{"compound": "Ce2PmSm3N6", "space_group": "C2/m, #12", "method": "DFT-r2SCAN", "nearest neighbours (Ce–N) [Å]": 2.50, "nearest neighbours (Sm–N) [Å]": 2.51, "nearest neighbours (Pm–N) [Å]": 2.55}